DFT results

r²SCAN+D3(BJ)-ATM run on MgN4SiY2 (I-42m, no. 121) finished: electron effective mass = 0.31 electron masses
r²SCAN+SOC run on Tl2CdGeS4 (I-42m) finished: electron effective mass = 0.45 electron masses
LDA run on AlIn2N5Sc2 (R-3m, no. 166) finished: electron effective mass = 0.43 electron masses
TASK run on lithium gallium disulfide (I-42d, no. 122) finished: electron effective mass = 0.64 electron masses
LDA run on NaAg2BiBr6 (R3) finished: electron effective mass = 0.68 electron masses
HSE run on As4CsKMg4Rb2 (I4mm, no. 107) finished: electron effective mass = 0.16 electron masses
r²SCAN run on HgSeTe2Zn2 (Imm2, no. 44) finished: electron effective mass = 0.07 electron masses
GGA-PBEsol run on Ca2H4Pd (I4/mmm, no. 139) finished: electron effective mass = 0.20 electron masses
GGA-PBEsol run on La2Y2O4TeSe (Amm2) (remark: doubtful) finished: electron effective mass = 3.92 electron masses
r²SCAN run on CdHgS8Zn6 (P3m1, no. 156) finished: electron effective mass = 0.22 electron masses
LDA run on Cs3O4Rb (C2, no. 5) finished: electron effective mass = 1.62 electron masses
r²SCAN run on Al2BaSe4 (Ama2, no. 40) (remark: doubtful: two programs disagree under PBEsol) finished: electron effective mass = 0.79 electron masses
SCAN+rVV10 run on Bi2CaO6Sn (R3, no. 146) finished: electron effective mass = 1.02 electron masses
LDA run on Pb5S2Se3 (Immm, no. 71) (remark: doubtful: the gap is so narrow that the bands may be inverted) finished: electron effective mass = 0.11 electron masses
GGA-PBEsol run on CdHgZn4S4Se2 (Cm) finished: electron effective mass = 0.10 electron masses
GGA-PBEsol run on Al2In3P4Sb (Imm2, no. 44) finished: electron effective mass = 0.11 electron masses
r²SCAN run on K3RbSeTe (R3m, no. 160) finished: electron effective mass = 0.33 electron masses
GGA-PBEsol run on Li4RaSb2 (R-3m) finished: electron effective mass = 0.33 electron masses
r²SCAN+rVV10+SOC run on AuAlS2 (Pccm) finished: electron effective mass = 0.31 electron masses
HISS run on Bi3Cd2KMg2 (R-3m, no. 166) (remark: doubtful: the gap is so narrow that the bands may be inverted) finished: electron effective mass = 0.02 electron masses
GLLB-SC run on AsBrMgSr (P4/nmm, no. 129) finished: electron effective mass = 0.26 electron masses
r²SCAN+rVV10 run on AsGa2In3P4 (Imm2, no. 44) finished: electron effective mass = 0.09 electron masses
r²SCAN run on HgSe2Zn (Cmmm, no. 65) finished: electron effective mass = 0.05 electron masses
GLLB-SC run on HTe2Y (P2_1/m, no. 11) finished: electron effective mass = 0.68 electron masses